Calculated properties

With r2SCAN on r2SCAN+rVV10 geometries, we obtain for a surface Ge atom (bonded to 4 Ge, and to Ru of the adsorbate; 1.9 Å below the adsorbate-free surface's top heavy atom) beside intact adsorbed Ru(EtCp)2 on clean Ge(100)-p(2×2) with buckled dimers (coverage 0.78 per nm²) (remark: partly dissociated, with a bond stretched by over 18%) a Bader charge of Ge (ground state) of -0.10 e and a Bader charge of Ge (with the core hole, counting its charge) of -0.41 e. Calculations on single Sr atom on Se-deficient freestanding monolayer GaSe, one Se atom removed from the top surface with HSE06+rVV10 on r2SCAN+rVV10 geometries (remark: the same calculation in r2SCAN+rVV10 missed its lab check) yield a binding energy (at its deepest site, against the free atom, positive if bound) of 2.95 eV, an energy relative to the free atom (at the transition state for passing through) of -1.42 eV, an energy relative to an adatom on the pristine sheet (at its deepest site) of -1.40 eV and an energy relative to an adatom on the pristine sheet (at the transition state for passing through) of 0.13 eV. With r²SCAN, we obtain for a Ti–H defect pair (Ti_{Mg}–H_{i}) in rock-salt magnesium monoxide (in its lowest form at each charge) (remark: the supercell may bias an open shell's anisotropy; not checked against measurements) a lowest principal value of the elastic dipole (positive if it expands the crystal) (charge 0) of 6.5 eV, a middle principal value of the elastic dipole (positive if it expands the crystal) (charge 0) of 8.2 eV and a highest principal value of the elastic dipole (positive if it expands the crystal) (charge 0) of 10.3 eV. With harmonic transition-state theory on rev-vdW-DF2, we obtain for SiH3CH3(ads) → SiH2CH3(ads) + H(ads) on Si-terminated NiSi2(111), CH2CHCH2-precovered at 5.2 nm⁻² (1.15 nm² cell) (remark: this method missed its lab check on clean surfaces' barriers; the layer has a lower arrangement that the search missed; the surface itself rearranges; the search may have missed a lower arrangement of the layer) a log10 of the reaction probability per collision from the gas (300 °C, if the layer doesn't block it) of -13.4.